Computed values

- Lu2Ti2O5Se2 (#139): DFT (r2SCAN) O 2p orbital occupancy per atom 4.9, normalized first moment of the occupied O 2p projected density of states about the VBM -4.84 eV, Se 4p orbital occupancy per atom 4.6, normalized first moment of the occupied Se 4p projected density of states about the VBM -1.81 eV
- K2FeNp3O12 (#2): r2SCAN+U ⟨q_Bader⟩(K) 0.92 e, ⟨q_Bader⟩(Fe) 2.00 e, ⟨q_Bader⟩(Np) 2.90 e, ⟨q_Bader⟩(O) -1.04 e
- MgRh2B (#51): DFT (r2SCAN) enthalpy of formation -0.54 eV atom⁻¹
- C24H20Br2N2O4 (P-1): r2SCAN+rVV10 avg. Bader vol. (C) 9.6 Å³, avg. Bader vol. (H) 6.5 Å³, avg. Bader vol. (O) 13.7 Å³, avg. Bader vol. (N) 14.3 Å³, avg. Bader vol. (Br) 34.5 Å³
- RbRaVS4 (#11): r2SCAN+rVV10 ⟨q_Bader⟩(Rb) 0.84 e, ⟨q_Bader⟩(Ra) 1.53 e, ⟨q_Bader⟩(V) 1.60 e, ⟨q_Bader⟩(S) -0.99 e
- CaAg5In7 (#44): DFT (r2SCAN) bare Drude plasma energy 4.88 eV, lowest plasmon energy 10.61 eV, quasi-static Q_LSPR (−ε1/ε2) at 633 nm 0.92, percentage of solar radiation absorbed by an opaque slab 24 %, luminous transmittance of a 10 nm thick film 17 %, spectral width of the hyperbolic regime 0.00 eV
- CaTeO4 (calcium tellurate) (#14): DFT (r2SCAN) C11 161 GPa, C12 85.7 GPa, C13 69.6 GPa, C22 203 GPa, C23 95.2 GPa, C33 280 GPa
- MoSI (#216): r2SCAN + SOC ΔSO 0.019 eV, valence-band spin splitting Δv 0.00 meV, SOC-induced conduction-band spin splitting 0.00 meV
- Cm2SBr4 (#15): r2SCAN+rVV10 effective mass of electrons along the crystallographic b axis 45 mₑ
- BaPdAgSn2 (#119), 119Sn Mössbauer spectrum: DFT (r2SCAN) δ(Sn) relative to CaSnO3 or SnO2 1.98 mm/s, QS(Sn) -0.88 mm/s, principal EFG component Vzz at the Sn site 10.6 ×10²¹ V/m², tin electric field gradient (EFG) asymmetry parameter 0.06
- Pt8Zn2Sb (#12): DFT (r2SCAN) interband imaginary permittivity ε″ at 3 eV 13, interband imaginary permittivity ε″ at 5 eV 6.8
- ScMgZrAg (#99): DFT (r2SCAN) interband imaginary permittivity ε″ at 3 eV 8.8, interband imaginary permittivity ε″ at 5 eV 4.2
- LaPdAgAu (#160): DFT (r2SCAN) ⟨q_Bader⟩(La) 1.67 e, ⟨q_Bader⟩(Pd) -0.67 e, ⟨q_Bader⟩(Ag) -0.13 e, ⟨q_Bader⟩(Au) -0.86 e
- Sr2CuO2Br2 (#139): r2SCAN+rVV10 bulk elastic modulus 45 GPa
- Sc4AuSiC2 (#187): DFT (r2SCAN) avg. Im ε_inter for λ from 800 to 2500 nm 16
- MoRhPd2 (#99): DFT (r2SCAN) spectral width of the hyperbolic regime 0.00 eV, avg. Im ε_inter for λ from 800 to 2500 nm 54
- YAuO2 (#194): DFT (r2SCAN) ⟨q_Bader⟩(Y) 2.25 e, ⟨q_Bader⟩(Au) 0.35 e, ⟨q_Bader⟩(O) -1.30 e
- ZrNbCu2Sn4 (#99): DFT (r2SCAN) Zr 4d orbital occupancy per atom 3.3, normalized first moment of the occupied Zr 4d projected density of states about EF -2.07 eV, Nb 4d orbital occupancy per atom 4.5, normalized first moment of the occupied Nb 4d projected density of states about EF -2.14 eV, Cu 3d orbital occupancy per atom 9.7, normalized first moment of the occupied Cu 3d projected density of states about EF -3.34 eV
- CsPbYBr6 (#149): r2SCAN+rVV10 shifted to the HSE06 gap refractive index in the long-wavelength limit 1.83, electronic contribution to the dielectric constant 3.34, index of refraction n for 589 nm light 1.88, long-wavelength birefringence 0.035, birefringence at 589 nm 0.044, Abbe value 21
- V5WCr6 (#65): DFT (r2SCAN) ⟨q_Bader⟩(V) 0.52 e, ⟨q_Bader⟩(W) -0.81 e, ⟨q_Bader⟩(Cr) -0.30 e
- CeRuH5 (#71): DFT (r2SCAN) D(EF) 0.48 per eV per atom
- YPdCu (Cmcm): DFT (r2SCAN) bare Drude plasma energy 4.08 eV, lowest bare plasma energy over all polarisations 3.20 eV, lowest plasmon energy 9.26 eV, quasi-static Q_LSPR (−ε1/ε2) at 633 nm 0.40, percentage of solar radiation absorbed by an opaque slab 39 %, luminous transmittance of a 10 nm thick film 36 %
- Hf4MnPd (P4/mmm): DFT (r2SCAN) NN Hf–Pd separation 2.87 Å, NN Hf–Mn separation 2.94 Å
- Ge3As2Se6 (#166): r2SCAN+rVV10 n-type DOS effective mass 1.2 mₑ, Nc at 300 K 3.1e+19 cm⁻³, energy separation to the next conduction band 0.11 eV, hole eff. mass 0.30 mₑ, density-of-states mass md* for holes 1.3 mₑ, effective density of states for holes at T = 300 K 3.7e+19 cm⁻³